* SrCo2GeN [Cmcm], (100) surface, 3.9 Å film: PBEsol+DMFT maximum PM-phase persistent d-shell moment 0.421 μ_B, max. instantaneous d moment 1.526 μ_B, quasiparticle mass enhancement 1.557
* Na2FeBr4 [Cmmm, no. 65]: PBEsol+DMFT maximum PM-phase persistent d-shell moment 3.893 μ_B, max. instantaneous d moment 3.907 μ_B
* K2ScRuO6 [Fm-3m]: PBEsol+DMFT maximum PM-phase persistent d-shell moment 0.372 μ_B, max. instantaneous d moment 1.733 μ_B
* Rh2AgGa2 [P4/mbm, no. 127]: PBEsol+DMFT maximum PM-phase persistent d-shell moment 0.039 μ_B, max. instantaneous d moment 1.150 μ_B, quasiparticle mass enhancement 1.069
* Cu2InFeSe4 [I-42m, no. 121], Ag-for-Cu substitution, 1 of 8 replaced: PBEsol+DMFT maximum PM-phase persistent d-shell moment 3.206 μ_B, max. instantaneous d moment 3.304 μ_B
* ScCoBN [P4/nmm, no. 129]: PBEsol+DMFT maximum PM-phase persistent d-shell moment 0.123 μ_B, max. instantaneous d moment 1.407 μ_B
* CrIrAl2 [Fm-3m, no. 225], neutral Al vacancy, 32-atom host supercell: PBEsol+DMFT maximum PM-phase persistent d-shell moment 3.333 μ_B, max. instantaneous d moment 3.578 μ_B
* HfRhCoIn [I-4m2]: PBEsol+DMFT maximum PM-phase persistent d-shell moment 0.725 μ_B, max. instantaneous d moment 1.534 μ_B